With r²SCAN on HSE06 geometries, we obtain for ruthenium substituting for aluminum (Ru<sub>Al</sub>) in alpha-Al<sub>2</sub>O<sub>3</sub> (space group R-3c) (charge +1, spin 1, about C1 symmetry, nucleus: Ru with 6 O at 1.93 to 1.99 Å, part of the defect and with the most spin) a ∫(ρ↑ − ρ↓) dV over the atom's Voronoi cell of 1.502 electrons.
With DD-PBE0 on HSE06 geometries, we obtain for the tin–yttrium complex (Sn<sub>Hf</sub>–Y<sub>Hf</sub>) in monoclinic HfO<sub>2</sub> (space group P2<sub>1</sub>/c) (charge 0, spin 1/2, about C1 symmetry, nucleus: Hf with 7 O at 2.03 to 2.20 Å, 2.2 Å from the atom with the most spin) a ∫(ρ↑ − ρ↓) dV over the atom's Voronoi cell of -0.006 electrons.
With PBEsol on HSE06 geometries, we obtain for Se on Si's site next to interstitial Ni in diamond cubic Si (space group Fd-3m) (charge +1, spin 1/2, about Cs symmetry, nucleus: Se with 1 Ni at 2.43 Å and 4 Si at 2.46 to 2.68 Å, part of the defect, 2.49 Å from the atom with the most spin) (remark: probably depends on the cell's size) a ∫(ρ↑ − ρ↓) dV over the atom's Voronoi cell of 0.051 electrons.
Calculations on the oxygen–tellurium complex (O<sub>P</sub>–Te<sub>P</sub>) in zinc-blende GaP (space group F-43m) (charge +1, spin 1/2, about C1 symmetry, nucleus: P with 4 Ga at 2.34 to 2.36 Å, 2.36 Å from the atom with the most spin) with r²SCAN on HSE06 geometries (remark: this charge is never the stable one) yield a ∫(ρ↑ − ρ↓) dV over the atom's Voronoi cell of 0.052 electrons.